crystal  system  theory  remark  result
Cs2 Ni1 Rh2 S4  (110)-oriented film, film thickness ~8 Å, plane indexed on the ordered lattice, Te replacing the outermost S atoms  BEEF-vdW  doubtful  work function 3.84 eV
half-Heusler CaAuBi  Ag_Ca, on 1 of 8 sublattice sites  r²SCAN  -  lattice constant a 6.875 Å; mean distance from the doped site to its 4 nearest neighbours 2.886 Å; change in volume per atom -1.387 %